Computed values

Crystal, Case, Method, Remark, Result
O-site N in amorphous In-Ga mixed oxide ([In]:[Ga] = 1:2), "at an O site originally bonded to Ga at 1.85 Å, In at 2.12 Å, In at 2.19 Å, Ga at 2.21 Å", hybrid DFT (HSE06), "a learned potential made the glass; not checked against measurements, and a related check on crystals missed; one site in one model", (-1/+1) transition level above the valence band 1.46 eV
S-substitutional Si in freestanding ML 2H-MoS2, -, hybrid DFT (HSE06), such values missed their lab check, (+1/+2) double donor level above the valence band -0.44 eV; (+1/+2) double donor level below the conduction band 2.66 eV; vacuum-aligned ε(+2/+1) -6.82 eV; (0/+1) donor level above the valence band -0.10 eV; (0/+1) donor level below the conduction band 2.32 eV; vacuum-aligned ε(+1/0) -6.47 eV